W in Im3̄m, no. 229, ordered alloy with Zr on 1 of 16 W sites, W₁₅Zr cell in Pm-3m, no net charge by r2SCAN meta-GGA → mean lattice parameter ⟨a⟩ (host-cell basis) 3.183 angstrom